{"formula": "ScNiCr2O6", "sg": "R3", "xc": "SOGGA", "density of states within about 0.2 eV of the Fermi level [states/eV per atom]": 0.523, "spin polarisation near the Fermi level [%]": 99.98, "largest spin moment on one atom [μB]": 2.481}
{"formula": "Ag2CdSiSTe3", "sg": "P1, No. 1", "case": "P1 ordered phase, 67% dissimilar pairs", "xc": "r²SCAN", "volume [Å³ per atom]": 29.0}